{"compound": "C16H4Cl4P4", "space_group": "P-1", "method": "r2SCAN+D3(BJ)", "density [g/cm³]": 1.871, "mean distance to the nearest neighbour [Å]": 1.402, "lattice constant a [Å]": 6.314, "lattice constant b [Å]": 6.612, "lattice constant c [Å]": 10.38, "mean distance from the P site to its 2 nearest neighbours [Å]": 1.745}
{"compound": "Na2PtO3", "space_group": "C2/m", "method": "PBEsol", "density [g/cm³]": 7.109, "mean distance to the nearest neighbour [Å]": 2.130, "lattice constant a [Å]": 5.447, "lattice constant b [Å]": 9.432, "lattice constant c [Å]": 5.571, "β of the conventional cell [°]": 109.3}